Calculated properties

IrCoFe₁₄ (Cmmm, orthorhombic) by DFT (r2SCAN) → magnetic moment 2.52 μB/atom
RhMnSrO₆ (P312, trigonal) by DFT (r2SCAN) → magnetic moment 0.00 μB/atom
Gd₂W₃O₁₂ (gadolinium tungstate) (Pba2, orthorhombic) by DFT (r2SCAN) → magnetic moment 0.00 μB/atom
NaCr(SeO4)2 (C2/m) by DFT (r2SCAN) → magnetic moment 0.00 μB/atom
C₆H₁₄CuN₈O₁₀ (P1̄, triclinic) by r²SCAN+rVV10 → magnetic moment 0.00 μB/atom
RhCr (Cmmm, orthorhombic) by DFT (r2SCAN) → magnetic moment 0.00 μB/atom
MnMgB₄ (P6/mmm, hexagonal) by DFT (r2SCAN) → magnetic moment 0.00 μB/atom
CaSr₆H₁₂ (R3̄, rhombohedral) by DFT (r2SCAN) → magnetic moment 0.07 μB/atom
Au₃AgHf₂ (P4mm, tetragonal) by DFT (r2SCAN) → magnetic moment 0.00 μB/atom
Sn₃NiCe (Cmmm, orthorhombic) by DFT (r2SCAN) → magnetic moment 0.00 μB/atom
PuPbTl₂Se₄ (P2/m, monoclinic) by r²SCAN+rVV10 → magnetic moment 0.00 μB/atom
Zn₂Au₂CeLa₂Si₄ (Immm, orthorhombic) by DFT (r2SCAN) → magnetic moment 0.10 μB/atom